trigonal TiWCN (P3m1) / SevenNet-l3i5 (machine-learned potential) / formation energy -0.71 eV per atom
monoclinic NaGeI3 (P21/m), two-dimensional crystal, 1 layer / PBE+D3(BJ) / formation energy -0.84 eV per atom
rutile GeO2 (P42/mnm) / PBE+D3(BJ) (remark: doubtful: it includes the strain energy of another functional's geometry) / formation energy -1.70 eV per atom [experimental value: formation enthalpy -580 kJ/mol (tetragonal, 298 K)]
orthorhombic ZrSi2 (Fddd) / rev-vdW-DF2 (remark: doubtful: it includes the strain energy of another functional's geometry) / formation energy -0.57 eV per atom [experimental value: ZrSi2 (Cmcm): formation enthalpy -162 kJ/mol]
Mg4SnPbP4 (I-42m) / BLYP / formation energy -0.31 eV per atom
monoclinic CrNbS4 (Cm) / PBE+D3(BJ) / formation energy -0.96 eV per atom
6R-CaGe2 (R-3m) / SevenNet-0 (machine-learned potential) / formation energy -0.49 eV per atom
orthorhombic ordered Mg0.5Zn0.5O (Cmmm) / r2SCAN meta-GGA / formation energy -2.22 eV per atom
rhombohedral PtCoSi4 (R-3m) / MACE-MPA-0 (machine-learned potential) / formation energy -0.46 eV per atom
Ti2CN (R-3m) / rev-vdW-DF2 (remark: doubtful: it includes the strain energy of another functional's geometry) / formation energy -1.49 eV per atom
rhombohedral ordered In0.4Ga0.2Al0.4P (R3m) / LAK (remark: doubtful: it includes the strain energy of another functional's geometry) / formation energy -0.56 eV per atom
cubic Sc3Al (Pm-3m) / PET-OMat-S (machine-learned potential) / formation energy -0.25 eV per atom
tetragonal Cs2PbCdBr6 (P4/mmm) / SevenNet-0 (machine-learned potential) / formation energy -1.38 eV per atom
PbSi3Ge2Sn2 (Fmm2) / DFT (PBEsol) / formation energy 0.16 eV per atom
monoclinic In5GaP3Sb3 (Pm) / PBE+D4 (remark: doubtful: it includes the strain energy of another functional's geometry) / formation energy -0.06 eV per atom
Rh2CoNiAl4 (P4/mmm) / r²SCAN+rVV10 (remark: doubtful: it includes the strain energy of another functional's geometry) / formation energy -0.86 eV per atom
zinc-blende SiGe (F-43m) / LAK (remark: doubtful: it includes the strain energy of another functional's geometry) / formation energy 0.05 eV per atom
2H-VTe2 (P63/mmc) / rev-vdW-DF2 / formation energy -0.30 eV per atom
tetragonal YSc2InN4 (I4/mmm) / RPBE (remark: doubtful: it includes the strain energy of another functional's geometry) / formation energy -1.25 eV per atom
2H-VS2 / DFT-LDA (remark: doubtful: it includes the strain energy of another functional's geometry) / formation energy -1.13 eV per atom
ordered PbTe0.75Se0.25, two-dimensional crystal / DFT (PBE) / formation energy -0.36 eV per atom
tetragonal Li3In (I4/mmm) / DFT (PBE) / formation energy -0.25 eV per atom
orthorhombic ordered GeS0.25Se0.75 (Pmc21), two-dimensional crystal, 1 layer / DFT-LDA / formation energy -0.13 eV per atom
monoclinic RbAuCl3 (C2/m) / PET-OMat-S+D3(BJ) (machine-learned potential) / formation energy -1.25 eV per atom